Simulation summary

| formula | case | method | remark | solute segregation energy, referenced to a substitutional site in bulk CoSi2 (negative values favour segregation) [eV] |
|---|---|---|---|---|
| Cu_Si at the CoSi2(111) (Si-terminated)/TaN(0001) (WC-type, N-terminated) coincidence interface | substituting on the most open Si site, one solute atom per 0.86 nm², matched at 7:12 surface cells, rotated by 10.9°, TaN strained by -2.2% and -2.2% | r2SCAN | not checked against measurements; an idealized interface, with no sites tried inside the TaN; a lower structure may exist; the clean interface may be only metastable | -0.51 |
| Ru-on-Co substitutional defect at the Σ9 (221)/[1-10] symmetric tilt GB in CoSi2 (fluorite structure) | substitutional at the most compressed Co site, one solute per 1.27 nm² | r2SCAN | not checked against measurements | -0.37 |